Calculated properties

Compound	Symmetry	Case	Functional	Work function [eV]
L10 FePt	P4/mmm	(100) surface, terminated by Pt over Fe	r²SCAN	4.64
ordered Ge0.75Si0.25	P-4m2	(100) surface, terminated by 2 Ge over GeSi	r²SCAN	4.86
Y3Mg2Au3In	Amm2	(011) surface, terminated by Au over Mg	r²SCAN	3.53
Zr2NiP2	P6_3/mmc	(10-14) surface, terminated by P over Zr	r²SCAN	3.96
RhBe	Pm-3m	(110) surface, ending in RhBe over RhBe	r²SCAN	4.89
UFeGa5	P4/mmm	(112) surface, terminated by 2 Ga over UFeGa	r²SCAN	4.00
Y5Hf3N8	R-3m	(10-11) surface, terminated by a half layer of Y2Hf2 over 4 N	r²SCAN	3.72
Mg3W2Al18	Fd-3m	(111) surface, terminated by Mg over 3 Al	r²SCAN	4.12